{"formula": "ScSiGeTaO8", "sg": "I-4m2, tetragonal", "case": "+0.8% biaxial strain in the (001) plane", "xc": "r2SCAN meta-GGA", "strain normal to the (001) plane [%]": -0.493}
{"formula": "La3Ni2S6", "sg": "I4/mmm, tetragonal", "case": "+2.4% biaxial strain in the (001) plane", "xc": "r2SCAN meta-GGA", "strain normal to the (001) plane [%]": -1.387}
{"formula": "CoNi3Ge2", "sg": "P4mm, tetragonal", "case": "+0.8% biaxial strain in the (001) plane", "xc": "r2SCAN meta-GGA", "strain normal to the (001) plane [%]": -0.738}
{"formula": "U2OsC2", "sg": "I4/mmm, tetragonal", "case": "+2.4% biaxial strain in the (001) plane", "xc": "DFT (PBEsol)", "strain normal to the (001) plane [%]": -1.218}
{"formula": "Zr8C4O", "sg": "P-4m2, tetragonal", "case": "+1.5% biaxial strain in the (001) plane", "xc": "r2SCAN meta-GGA", "strain normal to the (001) plane [%]": -0.978}
{"formula": "Li2SrNb2O7", "sg": "I4/mmm, tetragonal", "case": "-0.5% biaxial strain in the (001) plane", "xc": "HSE06 hybrid DFT", "strain normal to the (001) plane [%]": 0.684}
{"formula": "BeCaO2", "sg": "I-42d, tetragonal", "case": "+1.5% biaxial strain in the (001) plane", "xc": "HSE06 hybrid DFT", "strain normal to the (001) plane [%]": -2.174}
{"formula": "chalcopyrite CdSnAs2", "sg": "I-42d, tetragonal", "case": "+3% biaxial strain in the (001) plane", "xc": "r2SCAN meta-GGA", "strain normal to the (001) plane [%]": -3.604}
{"formula": "Nb3Au2", "sg": "I4/mmm, tetragonal", "case": "+0.5% biaxial strain in the (001) plane", "xc": "r2SCAN meta-GGA", "strain normal to the (001) plane [%]": -0.475}
{"formula": "Ga5P2AsSb2", "sg": "I-4m2, tetragonal", "case": "-2% biaxial strain in the (001) plane", "xc": "r2SCAN meta-GGA", "strain normal to the (001) plane [%]": 1.708}
{"formula": "Sr3NiN2O", "sg": "P4/mmm, tetragonal", "case": "-0.75% biaxial strain in the (001) plane", "xc": "r2SCAN meta-GGA", "strain normal to the (001) plane [%]": 0.329}
{"formula": "Fe5CoRh2", "sg": "I4/mmm, tetragonal", "case": "-1.5% biaxial strain in the (001) plane", "xc": "DFT (PBEsol)", "strain normal to the (001) plane [%]": 1.765}
{"formula": "EuNiSn3", "sg": "I4mm, tetragonal", "case": "+1.6% biaxial strain in the (001) plane", "xc": "DFT (PBEsol)", "strain normal to the (001) plane [%]": -1.506}
{"formula": "ScPt5In2", "sg": "I4/mmm", "case": "-1.5% biaxial strain in the (001) plane", "xc": "r2SCAN meta-GGA", "strain normal to the (001) plane [%]": 1.854}
{"formula": "Ca3ScAu4", "sg": "P4/mmm, tetragonal", "case": "-1.5% biaxial strain in the (001) plane", "xc": "r2SCAN meta-GGA", "strain normal to the (001) plane [%]": 1.564}
{"formula": "Sc2OS2", "sg": "P4/nmm", "case": "+3.6% biaxial strain in the (001) plane", "xc": "r2SCAN meta-GGA", "strain normal to the (001) plane [%]": -2.105}
{"formula": "Ti2Cr", "sg": "I4/mmm, tetragonal", "case": "+3% biaxial strain in the (001) plane", "xc": "r2SCAN meta-GGA", "strain normal to the (001) plane [%]": -3.220}
{"formula": "Ag2CoSiTe4", "sg": "I-42m, tetragonal", "case": "+1.6% biaxial strain in the (001) plane", "xc": "r2SCAN meta-GGA", "strain normal to the (001) plane [%]": -1.974}
{"formula": "CoPtNi2Si4", "sg": "I4mm, tetragonal", "case": "-1.2% biaxial strain in the (001) plane", "xc": "r2SCAN meta-GGA", "strain normal to the (001) plane [%]": 1.236}
{"formula": "Sc4Pt3Zn", "sg": "P4/mmm, tetragonal", "case": "-0.8% biaxial strain in the (001) plane", "xc": "r2SCAN meta-GGA", "strain normal to the (001) plane [%]": 0.719}
{"formula": "Ta5Mn4Ni", "sg": "P4/mmm, tetragonal", "case": "+3% biaxial strain in the (001) plane", "xc": "r2SCAN meta-GGA", "strain normal to the (001) plane [%]": -2.378}
{"formula": "Cr8Co", "sg": "I4/mmm, tetragonal", "case": "+1.5% biaxial strain in the (001) plane", "xc": "r2SCAN meta-GGA", "remark": "doubtful", "strain normal to the (001) plane [%]": -0.911}
{"formula": "RuRh2In3", "sg": "I4/mmm", "case": "+1.5% biaxial strain in the (001) plane", "xc": "r2SCAN meta-GGA", "strain normal to the (001) plane [%]": -1.441}
{"formula": "Sc5CoGa4", "sg": "P4/mmm, tetragonal", "case": "-3% biaxial strain in the (001) plane", "xc": "DFT (PBEsol)", "strain normal to the (001) plane [%]": 4.862}